DFT results

- OH-terminated α-cristobalite SiO$_2$(101) with 4.9 single Si-OH groups per nm², band of the Si-H stretch of SiH bonded to two N and O (one mode per cell) at the reacting site after the step O-SiMe3* + SiH(NMe2)3 → O-SiH(NMe2)2* + SiMe3(NMe2) (earlier: SiMe3(NMe2) binds at O-H and loses NMe2 as HNMe2), slab model with a cell area of 1.6 nm²: rev-vdW-DF2 (remark: not checked against measurements; the product may have lower forms) out-of-plane IR intensity per cell 0.1 km/mol